DFT results

## Co-Pt-Pd compound Co6PtPd (space group P4/mmm)
DFT-PBEsol results
lattice parameter a: 3.599 Å
unit-cell parameter c: 7.187 Å
volumetric mass density: 11.68 g cm⁻³
mean nearest-neighbour (NN) spacing: 2.540 Å
shortest Pt–X distance (X in the first shell): 2.545 Å
maximum distance from Pt to its first-shell neighbors: 2.548 Å

## Ca6Cd2N (calcium cadmium nitride) (space group Fm-3m), -0.5% (111) biaxial strain
DFT-r2SCAN results
lattice parameter a: 10.07 Å
volumetric mass density: 3.115 g cm⁻³
mean nearest-neighbour (NN) spacing: 2.655 Å
shortest Ca–X distance (X in the first shell): 2.397 Å
maximum distance from Ca to its first-shell neighbors: 2.397 Å
perpendicular strain ε_⊥ along the (111) normal: 0.232 %

## Mg2HgZnS4 (magnesium mercury zinc sulfide) (space group Cm)
DFT-HSE06 results
lattice parameter a: 13.22 Å
cell parameter along the b axis: 4.000 Å
unit-cell parameter c: 6.968 Å
volumetric mass density: 4.052 g cm⁻³
mean nearest-neighbour (NN) spacing: 2.412 Å
conventional unit cell angle β: 99.92 °

## ScIn3S6 (scandium indium sulfide) (space group R-3), -0.5% (10-10) biaxial strain
DFT-r2SCAN results
lattice parameter a: 6.587 Å
unit-cell parameter c: 35.16 Å
volumetric mass density: 4.410 g cm⁻³
mean nearest-neighbour (NN) spacing: 2.556 Å
shortest Sc–X distance (X in the first shell): 2.559 Å
maximum distance from Sc to its first-shell neighbors: 2.616 Å

## V-Ru compound V3Ru2 (space group P4/mmm), +1% (110) biaxial strain
DFT-r2SCAN results
lattice parameter a: 2.978 Å
unit-cell parameter c: 15.16 Å
volumetric mass density: 8.771 g cm⁻³
mean nearest-neighbour (NN) spacing: 2.556 Å
shortest V–X distance (X in the first shell): 2.540 Å
maximum distance from V to its first-shell neighbors: 3.060 Å

## Pb2TiO4 (lead titanium oxide) (space group I4/mmm), under an applied pressure of 9 GPa
DFT-HSE06 results
lattice parameter a: 3.827 Å
unit-cell parameter c: 12.62 Å
volumetric mass density: 9.460 g cm⁻³
mean nearest-neighbour (NN) spacing: 2.082 Å
shortest O–X distance (X in the first shell): 1.913 Å
maximum distance from O to its first-shell neighbors: 1.969 Å

## Cd5OTe4 (space group I-4m2), under an applied pressure of 0.5 GPa
DFT-r2SCAN results
lattice parameter a: 4.478 Å
unit-cell parameter c: 29.78 Å
volumetric mass density: 6.055 g cm⁻³
mean nearest-neighbour (NN) spacing: 2.663 Å
shortest Te–X distance (X in the first shell): 2.807 Å
maximum distance from Te to its first-shell neighbors: 2.831 Å

## MnTaSe3 (manganese tantalum selenide) (space group P21/m), under an applied pressure of 1 GPa
rVV10 results
lattice parameter a: 6.918 Å
cell parameter along the b axis: 3.442 Å
unit-cell parameter c: 9.278 Å
volumetric mass density: 7.553 g cm⁻³
mean nearest-neighbour (NN) spacing: 2.532 Å
shortest Mn–X distance (X in the first shell): 2.458 Å